hydroxylated monoclinic HfO2(001), with 7.6 bridging OH per nm², reaction O-H* + (O)2Zr(NMe2)2* → (O)3Zr(NMe2)* + HNMe2 (later ligand exchange; following O-H* + Zr(NMe2)4 → O-Zr(NMe2)3* + HNMe2 and then O-H* + O-Zr(NMe2)3* → (O)2Zr(NMe2)2* + HNMe2; the grafted Zr is bonded to three O of the surface), 1.06 nm² cell by r2SCAN+rVV10 (remark: not checked against measurements; may be largely strain) => reaction energy ΔE with the products at infinite separation 0.87 eV, reaction energy with the products still adsorbed -0.33 eV, E_des of the gas-phase product 1.20 eV
Hf(NH)I* dissociation into HfI* and NH* on the Hf/N-terminated HfN(100) surface by r2SCAN+rVV10//rev-vdW-DF2 (remark: this method puts whole depositions too far uphill) => ΔrE for separately adsorbed species 2.26 eV
reaction Zr(CH3O)(MeCp)2(CH3)* + H* → Zr(MeCp)2(CH3)* + CH3OH* on Al-terminated D023-ZrAl3(110) by rev-vdW-DF2 (remark: this method puts whole depositions too far uphill) => ΔrE for separately adsorbed species 0.70 eV
otherwise H-covered 2×1 surface of 3C-SiC(001), reaction F* + H* → HF(g) (recombinative desorption) at the two atoms of one dimer (Si-F and Si-H), cell cross-section 1.52 nm² parallel to the surface by r2SCAN+rVV10 (remark: not checked against measurements) => reaction energy with products at infinite separation 4.41 eV
CH3CH(CH2)CH3 ligand loss, Al(CH3CH(CH2)CH3)Cl2* → AlCl2* + CH3CH(CH2)CH3*, on the Al/Ru-terminated (110) face of RuAl by optB88-vdW//rev-vdW-DF2 (remark: this method puts whole depositions too far uphill) => ΔrE for separately adsorbed species 0.28 eV
β-Si3N4(0001) with NH2 and NH coverages of 6.0 and 6.0 nm⁻², etch step (*N)2(*NH)SiCl + HCl(g) → (*N)(*NH)SiCl2 + *NH (HCl breaking the Si-N back bond (to *N)), computational cell spanning 1.50 nm² in the surface plane by rev-vdW-DF2//r2SCAN+rVV10 (remark: not checked against measurements) => energy of reaction (infinitely separated reactants to product) 1.81 eV, net energy change from non-interacting reactants to product at the preferred site among those tested 0.75 eV
CH2CHNCH2* → CH2CHNCH* + H* on the Al-terminated NiAl(100) surface by optB88-vdW//rev-vdW-DF2 (remark: not checked against measurements) => ΔrE for separately adsorbed species 0.32 eV
SiH3SiHSiH3(ads) → SiH3SiH(ads) + SiH3(ads) on NiSi(010) (Ni–Si termination, axis order b < a < c) by RPBE//rev-vdW-DF2 (remark: not checked against measurements; the surface itself rearranges; an adsorbate has partly split; a pose with a barely broken bond is lower) => ΔrE for separately adsorbed species -0.51 eV
H2* → 2 H* on silicon-terminated tetragonal WSi2(112) precovered with 9.6 chlorine atoms per square nanometre, 1.24 nm² of surface per periodic cell by rev-vdW-DF2 (remark: not checked against measurements; a stray imaginary mode, so a lower structure may lie near; the surface itself rearranges; the layer rearranges into a lower form than its reference; the search may have missed a lower arrangement of the layer; may include a further rebuilding of the surface) => ΔrE for separately adsorbed species -0.17 eV
the reaction BF* + H* → HF* + B* on Rh(100) by r2SCAN+rVV10//rev-vdW-DF2 (remark: not checked against measurements) => ΔrE for separately adsorbed species 1.44 eV
α-quartz SiO2(0001) slab terminated with 9.7 fluorine atoms per nm², etch step (*O)SiF3 + CH3F(g) → *OCH3 + SiF4(g) (CH3F breaking the last Si-O back bond; once the site has reacted with 1 HF), computational cell spanning 1.44 nm² in the surface plane by HSE06-D3(BJ)//r2SCAN+rVV10 with a ωB97M-V cluster correction (remark: not checked against measurements; other bonds change too) => ΣE(isolated products) − ΣE(isolated reactants) -0.11 eV, ΔE_rxn from isolated reactants to adsorbed products (before desorption) -0.32 eV, desorption energy E_des of the volatile product 0.21 eV
reaction Ir(CH2CHCHCH)(Cp)* → Ir(Cp)* + CH2CHCHCH* on Ir(100) by r2SCAN+rVV10//rev-vdW-DF2 (remark: this method puts whole depositions too far uphill) => ΔrE for separately adsorbed species -0.88 eV
reaction H2* → 2 H* on Ru(10-15) precovered with 2.4 PhEt per nm², 1.69 nm² cell, PhEt: ethylbenzene by r2SCAN+rVV10//rev-vdW-DF2 (remark: not checked against measurements; an adsorbed state may be short-lived; it may split as it lands) => ΔrE for separately adsorbed species -1.41 eV
the reaction SiF3CH3* → SiF2CH3* + F* on Si/Ti-terminated Ti5Si3(0001) by r2SCAN+rVV10//rev-vdW-DF2 (remark: not checked against measurements; run without spin, with rev-vdW-DF2's change with spin added; the program warned about an electronic state) => ΔrE for separately adsorbed species -1.56 eV
the reaction Co(tmeda)Cl2* + H* → Co(tmeda)Cl* + HCl* on Co(0001), tmeda: tetramethylethylenediamine by rev-vdW-DF2 (remark: this method puts whole depositions too far uphill; a bond is so stretched that an adsorbate may be little more than its pieces; a pose with a barely broken bond is lower) => ΔrE for separately adsorbed species 1.76 eV
otherwise clean Si0.5Ge0.5(001)-2×1, strained to the lattice of Si (−2.0%), reaction PH* → P* + H* (decomposition of an adsorbed fragment; the group's H moves to a surface Si atom that is two bonds from its site) bridging the two atoms of one dimer (Si and Si), 2.36 nm² cell by HSE06-D3(BJ)//r2SCAN+rVV10 (remark: not checked against measurements; one random arrangement of the alloy) => energy of the products relative to the reactants 0.20 eV